Within r2SCAN, BaSrSn [P4/nmm] is found to have a crystallographic density D_x of 4.453 g/cm3, an average nearest-neighbor distance ⟨d_NN⟩ of 3.417 Å, a unit cell dimension a of 5.443 Å, a lattice parameter c of 8.651 Å and an average distance from the Sr site to its 4 nearest neighbors of 3.396 Å. Within r2SCAN, NbSi2C3 [Imm2] is found to have a crystallographic density D_x of 4.434 g/cm3, an average nearest-neighbor distance ⟨d_NN⟩ of 1.925 Å, a unit cell dimension a of 3.126 Å, a unit-cell parameter b of 9.756 Å, a lattice parameter c of 4.546 Å and an average distance from the Nb site to its 4 nearest neighbors of 2.121 Å. Within r2SCAN, WNbSiN [Pmm2] is found to have a crystallographic density D_x of 10.01 g/cm3, an average nearest-neighbor distance ⟨d_NN⟩ of 2.298 Å, a unit cell dimension a of 2.786 Å, a unit-cell parameter b of 2.853 Å, a lattice parameter c of 6.655 Å and an average distance from the Nb site to its 2 nearest neighbors of 2.255 Å. Within r2SCAN, AuCu5 [P-62m] is found to have a crystallographic density D_x of 11.34 g/cm3, an average nearest-neighbor distance ⟨d_NN⟩ of 2.576 Å, a unit cell dimension a of 4.528 Å, a lattice parameter c of 4.245 Å and an average distance from the Cu site to its 12 nearest neighbors of 2.606 Å. CaHfNbIr2 [I-4m2] was studied in r2SCAN, where its crystallographic density D_x equals 10.89 g/cm3, its average nearest-neighbor distance ⟨d_NN⟩ equals 2.758 Å, its unit cell dimension a equals 4.463 Å, its lattice parameter c equals 10.66 Å and its average distance from the Hf site to its 4 nearest neighbors equals 2.624 Å. Within r2SCAN, CuInSTe [I212121] is found to have a crystallographic density D_x of 5.496 g/cm3, an average nearest-neighbor distance ⟨d_NN⟩ of 2.450 Å, a unit cell dimension a of 5.865 Å, a unit-cell parameter b of 5.912 Å, a lattice parameter c of 11.78 Å and an average distance from the In site to its 4 nearest neighbors of 2.663 Å. TaRhNiLi [I-4m2] was studied in r2SCAN, where its crystallographic density D_x equals 10.86 g/cm3, its average nearest-neighbor distance ⟨d_NN⟩ equals 2.607 Å, its unit cell dimension a equals 3.993 Å, its lattice parameter c equals 6.706 Å and its average distance from the Li site to its 12 nearest neighbors equals 2.679 Å. Ga4PAs2Sb [P-42m] was studied in r2SCAN, where its crystallographic density D_x equals 5.130 g/cm3, its average nearest-neighbor distance ⟨d_NN⟩ equals 2.447 Å, its unit cell dimension a equals 5.733 Å, its lattice parameter c equals 5.726 Å and its average distance from the Ga site to its 4 nearest neighbors equals 2.483 Å. CuAu-ordered Ga2AsP (superlattice, 1/1 stacking) was studied in r2SCAN, where its crystallographic density D_x equals 4.747 g/cm3, its average nearest-neighbor distance ⟨d_NN⟩ equals 2.393 Å, its unit cell dimension a equals 3.929 Å, its lattice parameter c equals 5.559 Å, its mean nearest-neighbour (NN) distance of phosphorus for a coordination number of 4 equals 2.379 Å and its mean nearest-neighbour (NN) distance of arsenic for a coordination number of 4 equals 2.434 Å. Within r2SCAN, Mg2CuAl [Amm2] is found to have a crystallographic density D_x of 3.309 g/cm3, an average nearest-neighbor distance ⟨d_NN⟩ of 2.663 Å, a unit cell dimension a of 4.307 Å, a unit-cell parameter b of 3.100 Å, a lattice parameter c of 10.46 Å and an average distance from the Mg site to its 13 nearest neighbors of 2.995 Å. BaSiCl5F [I4mm] was studied in r2SCAN, where its crystallographic density D_x equals 2.311 g/cm3, its average nearest-neighbor distance ⟨d_NN⟩ equals 2.127 Å, its unit cell dimension a equals 7.378 Å, its lattice parameter c equals 9.549 Å and its average Cl nearest-neighbor distance equals 2.218 Å. Sc6Co3RuNi2 [I4mm] was studied in r2SCAN, where its crystallographic density D_x equals 5.874 g/cm3, its average nearest-neighbor distance ⟨d_NN⟩ equals 2.714 Å, its unit cell dimension a equals 4.464 Å, its lattice parameter c equals 18.86 Å, its mean nearest-neighbour (NN) distance of ruthenium for a coordination number of 14 equals 2.915 Å and its mean nearest-neighbour (NN) distance of cobalt for a coordination number of 14 equals 2.910 Å. TiSnGe2O8 [Imm2] was studied in r2SCAN, where its crystallographic density D_x equals 5.914 g/cm3, its average nearest-neighbor distance ⟨d_NN⟩ equals 1.900 Å, its unit cell dimension a equals 6.401 Å, its unit-cell parameter b equals 6.451 Å, its lattice parameter c equals 5.981 Å and its average distance from the Ti site to its 6 nearest neighbors equals 1.959 Å. Within r2SCAN, BeZn3SeTeS2 [Pmm2] is found to have a crystallographic density D_x of 4.718 g/cm3, an average nearest-neighbor distance ⟨d_NN⟩ of 2.305 Å, a unit cell dimension a of 3.909 Å, a unit-cell parameter b of 7.816 Å, a lattice parameter c of 5.482 Å and a mean nearest-neighbour (NN) distance of tellurium for a coordination number of 4 of 2.575 Å. Within PBEsol, Li2CdTi6C3 [Cm] is found to have a crystallographic density D_x of 4.278 g/cm3, an average nearest-neighbor distance ⟨d_NN⟩ of 2.313 Å, a unit cell dimension a of 5.252 Å, a unit-cell parameter b of 9.086 Å, a lattice parameter c of 7.545 Å and a ∠(a, c) of the conventional cell of 104.2 degrees. Mg2SnSe4 [I-42m] was studied in r2SCAN, where its crystallographic density D_x equals 3.955 g/cm3, its average nearest-neighbor distance ⟨d_NN⟩ equals 2.553 Å, its unit cell dimension a equals 6.061 Å, its lattice parameter c equals 11.05 Å and its average distance from the Sn site to its 4 nearest neighbors equals 2.541 Å. Within r2SCAN, rock-salt InAs [Fm-3m] (+2% biaxial strain in the (001) plane) is found to have a crystallographic density D_x of 6.645 g/cm3, an average nearest-neighbor distance ⟨d_NN⟩ of 2.822 Å, a shortest As nearest-neighbour distance of 2.822 Å, a maximum first-shell As–neighbour separation r_max of 2.898 Å and an out-of-plane strain normal to (001) of -0.694 %. In the lab, unstrained InAs (F-43m) shows a density of 5.5 g/cm³ (solid at its melting point). Within r2SCAN, NaCaP [F-43m] is found to have a crystallographic density D_x of 2.020 g/cm3, an average nearest-neighbor distance ⟨d_NN⟩ of 2.928 Å, a unit cell dimension a of 6.762 Å and an average distance from the P site to its 8 nearest neighbors of 2.928 Å. Within r2SCAN, MgPt2Zn [P4/mmm] is found to have a crystallographic density D_x of 13.56 g/cm3, an average nearest-neighbor distance ⟨d_NN⟩ of 2.697 Å, a unit cell dimension a of 4.082 Å, a lattice parameter c of 3.528 Å and an average distance from the Zn site to its 12 nearest neighbors of 2.760 Å. Ba3InO [Pm-3m] ((001) biaxial strain, ε = +2%) was studied in r2SCAN, where its crystallographic density D_x equals 5.290 g/cm3, its average nearest-neighbor distance ⟨d_NN⟩ equals 2.983 Å, its shortest O nearest-neighbour distance equals 2.701 Å, its maximum first-shell O–neighbour separation r_max equals 2.808 Å and its out-of-plane strain normal to (001) equals -1.901 %. Within r2SCAN, Mn2CoIn [P4mm] is found to have a crystallographic density D_x of 7.810 g/cm3, an average nearest-neighbor distance ⟨d_NN⟩ of 2.616 Å, a unit cell dimension a of 3.134 Å, a lattice parameter c of 6.138 Å and an average distance from the In site to its 14 nearest neighbors of 2.939 Å. Rb4HFBr2 [P2/m] was studied in r2SCAN, where its crystallographic density D_x equals 3.357 g/cm3, its average nearest-neighbor distance ⟨d_NN⟩ equals 3.077 Å, its unit cell dimension a equals 7.742 Å, its unit-cell parameter b equals 4.477 Å, its lattice parameter c equals 7.878 Å and its ∠(a, c) of the conventional cell equals 109.1 degrees. Lu3Sb2S [P-3m1] was studied in r2SCAN, where its crystallographic density D_x equals 8.869 g/cm3, its average nearest-neighbor distance ⟨d_NN⟩ equals 2.895 Å, its unit cell dimension a equals 4.141 Å, its lattice parameter c equals 10.09 Å and its average distance from the Lu site to its 6 nearest neighbors equals 2.926 Å. Within r2SCAN, Rb2TeO3 [P321] is found to have a crystallographic density D_x of 4.174 g/cm3, an average nearest-neighbor distance ⟨d_NN⟩ of 2.214 Å, a unit cell dimension a of 6.515 Å, a lattice parameter c of 7.501 Å and an average distance from the Rb site to its 6 nearest neighbors of 2.982 Å. Within r2SCAN, CaPdRuGe2 [I-4m2] is found to have a crystallographic density D_x of 7.185 g/cm3, an average nearest-neighbor distance ⟨d_NN⟩ of 2.612 Å, a unit cell dimension a of 4.154 Å, a lattice parameter c of 10.52 Å and an average distance from the Pd site to its 4 nearest neighbors of 2.460 Å. Within PBEsol, Ca2N2Cl [C2/c] is found to have a crystallographic density D_x of 2.908 g/cm3, an average nearest-neighbor distance ⟨d_NN⟩ of 1.973 Å, a unit cell dimension a of 13.81 Å, a unit-cell parameter b of 3.818 Å, a lattice parameter c of 6.399 Å and a ∠(a, c) of the conventional cell of 103.4 degrees. Within r2SCAN, BaCuGaSi2 [I-4m2] is found to have a crystallographic density D_x of 5.472 g/cm3, an average nearest-neighbor distance ⟨d_NN⟩ of 2.681 Å, a unit cell dimension a of 4.441 Å, a lattice parameter c of 10.06 Å and an average distance from the Ga site to its 4 nearest neighbors of 2.565 Å. GaAlSb2 [Pmm2] was studied in r2SCAN, where its crystallographic density D_x equals 4.844 g/cm3, its average nearest-neighbor distance ⟨d_NN⟩ equals 2.661 Å, its unit cell dimension a equals 4.357 Å, its unit-cell parameter b equals 13.07 Å, its lattice parameter c equals 6.143 Å and its average distance from the Sb site to its 4 nearest neighbors equals 2.665 Å. Within HSE06, Ca4SeS2Te [Pmmm] is found to have a crystallographic density D_x of 3.396 g/cm3, an average nearest-neighbor distance ⟨d_NN⟩ of 2.933 Å, a unit cell dimension a of 4.197 Å, a unit-cell parameter b of 5.965 Å, a lattice parameter c of 8.420 Å and an average distance from the Ca site to its 6 nearest neighbors of 2.976 Å. Cu6SeS3 [R3] was studied in r2SCAN, where its crystallographic density D_x equals 5.957 g/cm3, its average nearest-neighbor distance ⟨d_NN⟩ equals 2.330 Å, its unit cell dimension a equals 6.014 Å, its lattice parameter c equals 14.86 Å, its mean nearest-neighbour (NN) distance of sulfur for a coordination number of 6 equals 2.367 Å and its mean nearest-neighbour (NN) distance of selenium for a coordination number of 6 equals 2.474 Å. Within r2SCAN, Si7Ge [I-42m] is found to have a crystallographic density D_x of 2.739 g/cm3, an average nearest-neighbor distance ⟨d_NN⟩ of 2.359 Å, a unit cell dimension a of 5.465 Å, a lattice parameter c of 10.93 Å and an average distance from the Ge site to its 4 nearest neighbors of 2.397 Å. AgNiSn [P4/nmm] was studied in r2SCAN, where its crystallographic density D_x equals 8.967 g/cm3, its average nearest-neighbor distance ⟨d_NN⟩ equals 2.643 Å, its unit cell dimension a equals 4.134 Å, its lattice parameter c equals 6.183 Å and its average distance from the Ag site to its 9 nearest neighbors equals 2.831 Å.